Calculated properties

Formula  Symmetry  Theory  Energy difference ΔE with respect to the R32 phase [meV per atom]
ZnSnO3  R3c  DFT (PBE)  -19.64
YAlO$_3$ (yttrium orthoaluminate)  #167  DFT (PBEsol)  -221.4